Simulation summary

We ran r2SCAN on gold-site copper (Cu_Au) in HfAuN (#166) (1 in every 8 substituted) and found that its length of lattice vector a is 3.539 Å, its c lattice constant is 26.80 Å, its mean distance between the dopant and its 15 nearest neighbours is 3.236 Å and its lattice volume change on a per-atom basis is -1.030 %.

When RuIrCuAl (P4mm) is calculated with r2SCAN, the length of lattice vector a is 2.876 Å and the c lattice constant is 6.332 Å.